DFT results

crystal; system; functional; remark; result
amorphous HfO2 with 6.7 OH per nm²; "O atom (in C7H12HfNO; bonded to H and Hf, and to Hf of the surface) of the adsorbed product of the step O-Hf(C5H5)(NMe2)2* + H2O → O-Hf(C5H5)(NMe2)(OH)* + HNMe2 (earlier: HfCp(NMe2)3 binds at O-H and loses NMe2 as HNMe2), coverage 0.84 per nm²"; r²SCAN+rVV10; "one small patch, and a learned potential made the glass; the product may have lower forms"; "O–H bond length 0.96 angstrom; O–Hf bond length 2.09 angstrom; length of the O-Hf bond to the substrate 2.17 angstrom; height h above the top non-H atom of the adsorbate-free slab -0.9 angstrom"
bare wurtzite ZnO(10-10) surface; "surface O atom (bonded to H and 3 Zn; level with the adsorbate-free surface's top heavy atom) beside reacted HBr (split into Br (on Zn) and H (on O)), coverage 0.75 per nm²"; r²SCAN+rVV10; other products may be lower; "O–H bond length 0.97 angstrom; O-Zn bond length (min) 2.01 angstrom; longest O-Zn bond distance 2.08 angstrom"
bare rutile TiO2(110); "surface O atom (bonded to H and 2 Ti; level with the adsorbate-free surface's top heavy atom) beside the adsorbed product of the step MeOH → OMe* + H* (MeOH dissociates at a bond to H), coverage 0.87 per nm²"; r²SCAN+rVV10; the product may have lower forms; "O–H bond length 0.97 angstrom; O–Ti bond length 2.02 angstrom"
hydroxyl-covered (0001) face of alpha-Al2O3 bearing 15.3 bridged OH groups per square nanometre; "surface O atom (bonded to H and Al, and to Al of the adsorbate; donating an H bond to O; 0.2 Å above the adsorbate-free surface's top heavy atom) beside the adsorbed product of the step O-AlMe2* + H2O2 → O-AlMe(OMe)* + H2O (earlier: AlMe3 monomer binds at O-H and loses Me as CH4), coverage 0.73 per nm²"; r²SCAN+rVV10; the product may have lower forms; "O–H bond length 0.99 angstrom; O–Al bond length 1.89 angstrom; interatomic distance of the O-Al bond (substrate to adsorbate) 1.85 angstrom; H···O distance as donor D in D–H···O 1.78 angstrom"
amorphous InGaZnO4 surface at a coverage of 6.9 OH per nm²; "O atom (in C3H10NOSn; bonded to H and Sn, and to Ga of the surface) of the adsorbed product of the step O-SnMe(NMe2)2* + H2O → O-SnMe(NMe2)(OH)* + HNMe2 (earlier: SnMe(NMe2)3 binds at O-H and loses NMe2 as HNMe2), coverage 0.86 per nm²"; r²SCAN+rVV10; "one small patch, and a learned potential made the glass; the surface is metastable, as it has a lower form; the product may have lower forms"; "O–H bond length 0.97 angstrom; O–Sn bond length 2.09 angstrom; length of the O-Ga bond to the substrate 2.25 angstrom; height h above the top non-H atom of the adsorbate-free slab -0.1 angstrom"
hydroxylated (111) surface of bixbyite-type In2O3 with a bridging OH coverage of 3.4 nm⁻²; "surface O atom (bonded to H and In, and to In of the adsorbate; accepting an H bond from O, donating an H bond to O; 0.9 Å above the adsorbate-free surface's top heavy atom) beside the adsorbed product of the step O-InMe2* + O3 → O-InMe(CH2-OOOH)* (earlier: InMe3 binds at O-H and loses Me as CH4), coverage 0.56 per nm²"; r²SCAN+rVV10; the product may have lower forms; "O–H bond length 0.97 angstrom; O–In bond length 2.28 angstrom; interatomic distance of the O-In bond (substrate to adsorbate) 2.16 angstrom; H···O distance as donor D in D–H···O 1.96 angstrom; H···A hydrogen-bond length (accepted from O) 1.51 angstrom"